With PBE0-D3(BJ)//ωB97X-D3(BJ), we obtain for the gas-phase dissociation SnMe3(Me-amd) → SnMe2(Me-amd) + CH3 (Me-amd: N,N'-dimethylacetamidinato) (remark: not checked against measurements) a bond dissociation energy at 0 K of 2.78 eV. With HSE06 on r2SCAN geometries, we obtain for an O atom (bonded to 3 In and 1 Zn; 3.06 Å from the defect) at an O vacancy (charge 0; the missing O was bonded to 2 In and 1 Ga; nearest metals Ga at 1.6 Å, In at 1.9 Å, In at 2.6 Å, In at 3.5 Å and In at 3.7 Å) in amorphous InGaZnO_x (In/Ga/Zn molar ratio 3/1/1) (remark: such values missed their lab check; a learned potential made the glass; it may ionize in a larger cell) a C_Q(¹⁷O) of 3.49 MHz. With PBEsol ΔSCF on HSE06 geometries, we obtain for an Al atom (bonded to 5 O at 1.72 to 2.21 Å; 1.9 Å into the amorphous Al2SiO5 from the interface at the Ga face (0001) of GaN) in a stack of Al2SiO5-covered GaN(0001) (remark: atoms' shifts narrowly missed their lab check; one small model of the interface; the frozen core made Al's shifts 12% off in test molecules) a core-level shift (CLS) of Al 2p from its mean binding energy at interior sites of the amorphous Al2SiO5 of -0.45 eV, an initial-state contribution to the Al 2p core-level shift relative to the mean line inside the amorphous Al2SiO5 of -0.27 eV and a core-hole screening contribution to the Al 2p shift with respect to the average line in the interior of the amorphous Al2SiO5 of -0.18 eV. Calculations on a Zn atom (bonded to 4 O at 1.95 to 2.00 Å) in underdense amorphous InGaZnO4 of density 4.75 g/cm³ (quenched structure 5, no defects) with r2SCAN with semicore states (remark: such values missed their lab check; a learned potential made the glass) yield a ⁶⁷Zn C_Q of 19.8 MHz. With DFT-HSE06, we obtain for an O atom (bonded to 2 Si at 1.62 to 1.69 Å with an angle of 126°; 3.2 Å from the defect's centre; 0.9 Å into the amorphous SiO2 from the interface) at a Si dangling bond (backed by two Si and one Ge) (charge -1; 0.6 Å into the Si0.75Ge0.25 from the interface) in a stack of SiO2 on strained Si0.75Ge0.25(110) lattice-matched in plane to Si (remark: one small model of the interface) an O IAO charge (ground state) of -0.90 e. With r2SCAN+rVV10, we obtain for the reaction Si-C + HF → Si-F + H-C of one molecule with one Si-C bond in amorphous SiOCN network in which 11% of the atoms are hydrogen (simulation cell Si40O40N18C10H14) (single representative site, bond length 1.86 Å, nearest neighbors 2 O, 1 N and 1 C for the attacked Si and 2 H and 2 Si for the leaving C, whose other bonds lie at 109°, 110° and 112° to the breaking bond) (remark: this method missed its lab check on reaction energies; the glass is a bond-switching model) a reaction energy relative to the gas-phase molecule and the pristine glass (negative = exothermic) of -0.74 eV. With r2SCAN molecular dynamics, we obtain for one impact of a neutral 25 eV Ar atom on restructured model of amorphous Si3N4 containing NH2 and NH (incident along the normal, aimed at a point 0.1 Å from the middle of the widest gap between the top atoms, on a line that passes 1.87 Å from H 2.1 Å below the top and 0.54 Å from N 3.1 Å below the top, slab at 0 K) (remark: the total energy wasn't well conserved; one trajectory, not a mean; a learned potential made the glass) a kinetic energy of all atoms neither sputtered nor reflected at the end of the run (379 fs) of 4.49 eV, a ΔE_pot(t_end = 379 fs) of 5.73 eV and an energy dissipated by the damping representing the surrounding solid by the end of the 379 fs run of 12.81 eV. Calculations on N2H4 on (CH3)3CN/Mo(110) at a precoverage of 1.7 (CH3)3CN/nm² (A = 1.75 nm²) with rev-vdW-DF2 yield a shortest interfacial N–Mo bond, adsorbate N to surface Mo of 2.28 angstrom, a N–H bond length in the adsorbate of 1.03 angstrom and a length of the N–N bond in the adsorbed state of 1.47 angstrom. Calculations on a Rh_Ga center in wurtzite gallium(III) nitride with r2SCAN with HSE06 band edges (remark: less sure for a partly filled d or f shell; the host's gap may be too narrow) yield a (+2/+1) CTL above the VBM of 1.07 eV, a (+2/+1) CTL below the CBM of 2.15 eV, a (+1/0) CTL above the VBM of 1.65 eV, a (+1/0) CTL below the CBM of 1.57 eV, a (0/−1) CTL above the VBM of 2.23 eV and a (0/−1) CTL below the CBM of 0.98 eV. With ωB97M(2)//PBE0-D3(BJ), we obtain for the gas-phase reaction HfCl3Br → HfCl3 + Br (remark: not checked against measurements) a bond strength as the dissociation enthalpy at T = 298 K of 436.8 kJ/mol. With B3LYP-D4/C-PCM, we obtain for the first transition state in the aqueous cleavage of the Ge-O bond of Ge(OGeH3)(OH)2-OGeH3 (a cluster model of GeO2) by H2O2 (keeping its O-O bond) (3 further explicit waters, etchant at 1 mol/L, associative path; at this point: Ge-O forms and 3 H transfers) an internuclear distance of the scissile Ge–O bond to the leaving group of 1.809 angstrom, a magnitude of the imaginary vibrational frequency of 574 cm⁻¹, an internuclear distance of the nascent Ge–O bond of 1.964 angstrom and an attack angle relative to the bond to the leaving group of 89 °. With RPBE//rev-vdW-DF2, we obtain for the reaction SiH2N(CH3)2* → N(CH3)2* + SiH2* on Ni-terminated δ-Ni2Si(100) (axes b < a < c) (remark: not checked against measurements) a reaction energy relative to isolated adsorbed species, without coadsorbate interactions of 0.77 eV. Calculations on the gas-phase dissociation CMe4⁺ → tBu⁺ + CH3 (parent molecule: neopentane) with ωB97M-V//ωB97X-D3(BJ) (remark: not checked against measurements) yield a D(0 K) of 0.35 eV. Calculations on a single Cu adatom on two layers of pseudomorphic Pd on Ru(0001) with RPBE (remark: not checked against measurements; the added element's arrangement is assumed) yield an adatom migration barrier for hopping in the most favourable direction of 0.090 eV. With LDA on rescaled PBEsol geometries, we obtain for the (4 3 -1) surface of nickel monoaluminide (space group Pm-3m, no. 221) (stepped surface with (110) terraces, unreconstructed) (remark: not checked against measurements) an E_surf of 2.1 J m⁻². Calculations on a C_O-C_O pair in alpha-aluminium oxide (space group R-3c, no. 167) (charge -2, C1 symmetry, local vibrational mode: the 2nd highest of 2 found about its light atoms, shared by the defect's C and C) with RPBE at r2SCAN's lattice (remark: its lab check passed, but had no case like this) yield a harmonic vibrational frequency of 964 cm⁻¹.